| Formula | Symmetry | System | Method | Result |
|---|---|---|---|---|
| monoclinic Zr₂TeSeS₂ | P2/m, #10 | (2+2) SL | r2SCAN+D3(BJ) | mean interatomic distance between selenium and its 3 nearest neighbouring atoms 2.696 Å; mean interatomic distance between tellurium and its 3 nearest neighbouring atoms 2.885 Å |
| In2SeS | Pmn21 | 2 + 2 superlattice | r²SCAN | mean interatomic distance between selenium and its 3 nearest neighbouring atoms 2.663 Å |
| monoclinic PtMnSe₂S₂ | P2/m, #10 | (4+4) SL | r2SCAN+rVV10 | mean interatomic distance between selenium and its 3 nearest neighbouring atoms 2.488 Å; mean interatomic distance between sulfur and its 3 nearest neighbouring atoms 2.391 Å |